Simulation summary

Calculations on the silicon/Ge1−xSnx (x = 0.09375) heterojunction (substrate: Si0.59Ge0.41(001)) with HSE06 + spin-orbit coupling yield an electron barrier from the first layer into the second of 0.553 eV, a hole barrier from the first layer into the second of -1.08 eV, a calculated first layer's gap of 0.854 eV and a calculated second layer's gap of 0.325 eV.
Calculations on Ti5B6 (space group Cmmm) with DFT-r2SCAN yield a net moment of 0.00 μB per atom.
Calculations on cubic lead fluoride (110)/monoclinic scandium niobate (110) with r2SCAN+rVV10 yield a work of separation of 0.932 J/m², a shortest distance across of 2.06 Å and an interface dipole of -0.817 eV.
With DFT-PBEsol, we obtain for W4V4Ti3ScB8C4 (space group Amm2) a net moment of 0.00 μB per atom.
With r2SCAN with HSE06 band edges, we obtain for Sb on SiGe(001) an electron barrier of 0.538 eV and a hole barrier of 0.497 eV.
Calculations on monolayer PtTeSe stacked on monolayer tungsten disulfide with r2SCAN+rVV10 with HSE06 band edges (remark: this method failed a lab check: barrier for holes) yield a hole barrier from the lower sheet into the upper of -0.206 eV.
Calculations on monoclinic hafnium tritelluride (001)/monoclinic hafnium oxide (111) with r2SCAN+rVV10 yield a shortest distance across of 3.19 Å and an interface dipole of -0.850 eV.
With HSE06 + spin-orbit coupling, we obtain for the germanium/Si1−xGex (x = 0.40625) heterojunction (substrate: Si0.75Ge0.25(001)) an electron barrier from the first layer into the second of -0.253 eV, a hole barrier from the first layer into the second of 0.621 eV, a calculated first layer's gap of 0.583 eV and a calculated second layer's gap of 0.951 eV.